First-principles data

r2SCAN+U+rVV10 predicts that Co5 Ni1 O12 in P-1, no. 2 has an elastic constant C<sub>24</sub> of -0.3 GPa, an elastic constant C<sub>25</sub> of -5.3 GPa, an elastic constant C<sub>26</sub> of -5.0 GPa, an elastic constant C<sub>34</sub> of 0.1 GPa, an elastic constant C<sub>35</sub> of 0.0 GPa and an elastic constant C<sub>36</sub> of -1.2 GPa.

r2SCAN meta-GGA predicts that La1 O6 Sb1 Sn1 in P312, no. 149 has an elastic constant C<sub>11</sub> of 261 GPa, an elastic constant C<sub>12</sub> of 129 GPa, an elastic constant C<sub>13</sub> of 93.8 GPa, an elastic constant C<sub>33</sub> of 162 GPa, an elastic constant C<sub>44</sub> of 59.6 GPa and an elastic constant C<sub>15</sub> of 21.3 GPa.

r2SCAN+rVV10 gives Sr3Si2As4 in C2/c an elastic constant C<sub>44</sub> of 24.2 GPa, an elastic constant C<sub>55</sub> of 25.3 GPa, an elastic constant C<sub>66</sub> of 50.0 GPa, an elastic constant C<sub>15</sub> of 2.0 GPa, an elastic constant C<sub>25</sub> of -2.9 GPa and an elastic constant C<sub>35</sub> of 4.5 GPa.

r2SCAN meta-GGA predicts that Ba3Sr2CaO6 in C2/m has an elastic constant C<sub>11</sub> of 142 GPa, an elastic constant C<sub>12</sub> of 53.4 GPa, an elastic constant C<sub>13</sub> of 54.9 GPa, an elastic constant C<sub>22</sub> of 142 GPa, an elastic constant C<sub>23</sub> of 54.9 GPa and an elastic constant C<sub>33</sub> of 153 GPa.

r2SCAN meta-GGA predicts that Cu3 Pt3 Zn2 in Pmmm, no. 47 has an elastic constant C<sub>44</sub> of 94.8 GPa, an elastic constant C<sub>55</sub> of 94.1 GPa and an elastic constant C<sub>66</sub> of 96.9 GPa.

r2SCAN meta-GGA gives Ti4Nb4Al in Fmmm an elastic constant C<sub>11</sub> of 167 GPa, an elastic constant C<sub>12</sub> of 111 GPa, an elastic constant C<sub>13</sub> of 95.1 GPa, an elastic constant C<sub>22</sub> of 162 GPa, an elastic constant C<sub>23</sub> of 102 GPa and an elastic constant C<sub>33</sub> of 193 GPa.

r2SCAN meta-GGA predicts that Ga2 Mg1 Pt1 in Cmcm, no. 63 has an elastic constant C<sub>11</sub> of 139 GPa, an elastic constant C<sub>12</sub> of 75.7 GPa, an elastic constant C<sub>13</sub> of 110 GPa, an elastic constant C<sub>22</sub> of 177 GPa, an elastic constant C<sub>23</sub> of 77.3 GPa and an elastic constant C<sub>33</sub> of 118 GPa.

r2SCAN meta-GGA predicts that B2 Dy2 Na2 O10 Te1 in P2<sub>1</sub>/c, no. 14 has an elastic constant C<sub>46</sub> of 2.8 GPa.

r2SCAN+rVV10 gives In3GaBi in P21/m an elastic constant C<sub>11</sub> of 47.3 GPa, an elastic constant C<sub>12</sub> of 30.3 GPa, an elastic constant C<sub>13</sub> of 36.8 GPa, an elastic constant C<sub>22</sub> of 51.8 GPa, an elastic constant C<sub>23</sub> of 33.5 GPa and an elastic constant C<sub>33</sub> of 53.1 GPa.

r2SCAN meta-GGA predicts that Mo1 Ti1 in Imma, no. 74 has an elastic constant C<sub>44</sub> of 88.2 GPa, an elastic constant C<sub>55</sub> of 82.6 GPa and an elastic constant C<sub>66</sub> of 13.6 GPa.

r2SCAN meta-GGA gives La2 Ni3 Si1 in Fmmm, no. 69 an elastic constant C<sub>44</sub> of 12.3 GPa, an elastic constant C<sub>55</sub> of 25.7 GPa and an elastic constant C<sub>66</sub> of 11.2 GPa.

r2SCAN+rVV10 predicts that Ag2 Ba1 C2 O6 in P-3, no. 147 (remark: elastically unstable) has an elastic constant C<sub>15</sub> of -1.4 GPa.

r2SCAN meta-GGA gives BaZrV2O8 in P-3m1 an elastic constant C<sub>11</sub> of 132 GPa, an elastic constant C<sub>12</sub> of 67.1 GPa, an elastic constant C<sub>13</sub> of 37.6 GPa, an elastic constant C<sub>33</sub> of 98.2 GPa, an elastic constant C<sub>44</sub> of 27.5 GPa and an elastic constant C<sub>14</sub> of 11.4 GPa.

r2SCAN meta-GGA gives Al1 Au6 La1 in P4/mmm, no. 123 an elastic constant C<sub>11</sub> of 116 GPa, an elastic constant C<sub>12</sub> of 108 GPa, an elastic constant C<sub>13</sub> of 97.5 GPa, an elastic constant C<sub>33</sub> of 164 GPa, an elastic constant C<sub>44</sub> of 28.8 GPa and an elastic constant C<sub>66</sub> of 14.0 GPa.

r2SCAN+rVV10 predicts that Ba1 Nb1 Rb1 S4 in P2<sub>1</sub>/m, no. 11 has an elastic constant C<sub>11</sub> of 31.3 GPa, an elastic constant C<sub>12</sub> of 10.1 GPa, an elastic constant C<sub>13</sub> of 15.6 GPa, an elastic constant C<sub>22</sub> of 42.1 GPa, an elastic constant C<sub>23</sub> of 8.9 GPa and an elastic constant C<sub>33</sub> of 30.5 GPa.

r2SCAN+U gives Li1 Mn2 Na3 O6 in C2/m, no. 12 an elastic constant C<sub>44</sub> of 69.3 GPa, an elastic constant C<sub>55</sub> of 70.5 GPa, an elastic constant C<sub>66</sub> of 99.4 GPa, an elastic constant C<sub>15</sub> of -8.7 GPa, an elastic constant C<sub>25</sub> of 13.0 GPa and an elastic constant C<sub>35</sub> of 3.0 GPa.